With PBEsol ΔSCF on r2SCAN+rVV10 geometries, we obtain for a surface Hf atom (bonded to 6 O, and to O of the adsorbate; 1.6 Å below the adsorbate-free surface's top heavy atom; one of 2 alike) beside the adsorbed product of the step O-H* + VO(OiPr)3 → O-VO(OiPr)2* + iPrOH on hydroxylated monoclinic HfO2(-111), with 2.3 terminal OH and 2.3 bridging OH per nm² (coverage 0.76 per nm²) (remark: its lab check passed, but had no case like this; the product may have lower forms; less sure for a transition metal in a compound) a core-level Hf 4f7/2 binding-energy shift (relative to the substrate's own line) of 0.13 eV.